DFT results

SrYGaTe4 [C2/m, no. 12]
functional: r2SCAN meta-GGA
mean atomic volume: 36 Å³/atom

Sc2In2N3 [R-3m]
functional: r2SCAN meta-GGA
density ρ: 5.79 g cm⁻³
energy above the convex hull of competing phases: 174 meV/atom
E_coh: 4.99 eV per atom
N(EF): 0.11 per eV per atom

YCu5S4 [P-31m, no. 162]
functional: r2SCAN+rVV10
net spin moment: 0.0 μ_B/atom

CoNi2Zn2P2S2 [R3m, no. 160]
functional: r2SCAN+rVV10
density ρ: 5.06 g cm⁻³
energy above the convex hull of competing phases: 156 meV/atom
E_coh: 4.06 eV per atom
N(EF): 0.29 per eV per atom

Ba3MnGe4Sb2 [Cmcm, no. 63]
functional: r2SCAN meta-GGA
maximum local moment m_max: 4.19 μ_B
saturation magnetisation μ_0M_s: 0.00 T
absolute value of the spin polarization at EF: 0.00 %
lowest energy among non-FM spin configurations, referenced to FM: -193 meV per magnetic atom

BiVO4 [P3121, no. 152]
functional: r2SCAN meta-GGA
net spin moment: 0.0 μ_B/atom

Cu2MgSiTe3S [Cm, no. 8]
functional: r2SCAN+rVV10
net spin moment: 0.0 μ_B/atom

MgCr6Sn [I4/mmm]
functional: r2SCAN meta-GGA
net spin moment: 0.0 μ_B/atom